DFT results

* C interstitial at SiO2/4H-SiC interfaces on the two polar faces, 2.4 Å into the 4H-SiC from interface 2, the C face, (000-1), of 4H-SiC against SiO2, bonded to 2 C at charge +2, bonded to 2 C + 2 Si at charge -2: HSE06 (remark: one site in one model; this method missed its lab check) C-13 isotropic hyperfine constant (A_iso) on the maximum-spin atom, charge state +1 148.0 MHz